DFT results

According to r²SCAN+rVV10, GaRuMnNb (F4̄3m) (-4.5% equibiaxial strain in (001)) has a net magnetic moment μ of 0.74 μB per atom.

According to HSE12, Co₅Rh (P6̄2m) (remark: doubtful: it relaxed to a cell whose proportions differ from the given one's by over 8%) has a net magnetic moment μ of 1.94 μB per atom.

According to r2SCAN meta-GGA, AuAgCo2In2 (P3m1) has a net magnetic moment μ of 0.58 μB per atom.

At the r2SCAN meta-GGA level, FeRb₂Se₂O₆ (R3̄m) (constrained to the K₂FeSe₂O₆ lattice) shows a net magnetic moment μ of 0.36 μB per atom.

According to r2SCAN meta-GGA, LiTi2C (R-3m) has a net magnetic moment μ of 0.21 μB per atom.

According to GGA-PBEsol, Fe2Si (P-62m) (at 3 GPa) has a net magnetic moment μ of 1.14 μB per atom.

According to GGA-PBEsol, Fe₃Ir₄Co (I4/mmm) (remark: doubtful) has a net magnetic moment μ of 0.78 μB per atom.

At the r2SCAN meta-GGA level, RhCo₇ (Imm2) shows a net magnetic moment μ of 1.68 μB per atom.

According to TASK, CoPtBr6 (C2/m) (spins ferromagnetic) has a net magnetic moment μ of 0.38 μB per atom.

According to DFT-LDA, PtMnS₂ (R3̄m) has a net magnetic moment μ of 0.45 μB per atom.

According to HSE06 hybrid DFT, CoGd₆Te₂ (P6̄2m) (-1% strain applied along the [0001] axis) (remark: doubtful) has a net magnetic moment μ of 5.15 μB per atom.

At the GGA-PBEsol level, V3Se4 (P-1) (+0.75% uniaxial strain along [001]) shows a net magnetic moment μ of 0.00 μB per atom.

At the r2SCAN meta-GGA level, triclinic WCuO₄ shows a net magnetic moment μ of 0.17 μB per atom.

According to WC, Zn₄NiPt₅ (P4/mmm) has a net magnetic moment μ of 0.09 μB per atom.

According to DFT-LDA, Co3Cu (P-6m2) (+0.8% biaxial strain in the (0001) plane) has a net magnetic moment μ of 1.13 μB per atom.

According to HSE06 hybrid DFT, NiRb₃O₂ (P4₂/mnm) (+2.25% strain applied along the [110] axis) has a net magnetic moment μ of 0.17 μB per atom.

At the GGA-PBEsol level, HgCoC4N4Se4 (I-4) (+1.6% biaxial strain in the (001) plane) (remark: doubtful: it relaxed to a cell whose proportions differ from the given one's by over 8%) shows a net magnetic moment μ of 0.21 μB per atom.

At the GGA-PBEsol level, CrLi₂RbO₄ (I4̄2m) (spins antiparallel between neighbouring (001) planes) shows a net magnetic moment μ of 0.00 μB per atom.

According to HISS, RuAg7 (I4/mmm) has a net magnetic moment μ of 0.00 μB per atom.

According to GGA-PBEsol, YFeCd5 (P4/mmm) (remark: not the ground state) has a net magnetic moment μ of 0.00 μB per atom.

At the OFR2 level, TaFePb₂O₆ (P4/mmm) (remark: not the ground state) shows a net magnetic moment μ of 0.43 μB per atom.

At the DFT-LDA level, CoPt4 (I4/mmm) shows a net magnetic moment μ of 0.52 μB per atom.

At the GGA-PBEsol level, PbNiK₂O₄ (P2/m) (spins antiparallel between neighbouring (010) planes) shows a net magnetic moment μ of 0.00 μB per atom.

At the DFT-LDA level, Cu₃WTi₄ (P4/mmm) (-4.5% equibiaxial strain in (100)) shows a net magnetic moment μ of 0.00 μB per atom.

According to SCAN, NbCrO₃ (R3̄c) has a net magnetic moment μ of 1.00 μB per atom.

At the GGA-PBEsol level, VIrCoSn (F-43m) (on the lattice of MnIrCoSn) shows a net magnetic moment μ of 0.74 μB per atom.

At the BEEF-vdW level, MnFe5CoGe (P2/m) (+3% biaxial strain in the (100) plane) shows a net magnetic moment μ of 2.02 μB per atom.

At the vdW-DF-cx level, Ni₂AgIO₆ (R3) (remark: not the ground state) shows a net magnetic moment μ of 0.40 μB per atom.

According to MS-B86bl, NpSi₂ (C2/c) has a net magnetic moment μ of 0.00 μB per atom.

At the GGA-PBEsol level, Co₅MoWTi (Amm2) shows a net magnetic moment μ of 0.07 μB per atom.

At the r2SCAN meta-GGA level, Ni₅CoFe₆ (P2/m) shows a net magnetic moment μ of 1.79 μB per atom.

According to r2SCAN meta-GGA, TiNi (P31m) (+1% strain applied along the [0001] axis) has a net magnetic moment μ of 0.18 μB per atom.